Calculated properties

At the DFT-HSE06 level, Sc5Bi (space group Cmmm) shows an average DOS within approximately ±0.2 eV of the Fermi level of 1.073 states/eV per atom. At the DFT-r2SCAN level, the (110) surface of TaPd (space group P4/mmm) (3.9 Å film) shows an average DOS within approximately ±0.2 eV of the Fermi level of 0.948 states/eV per atom.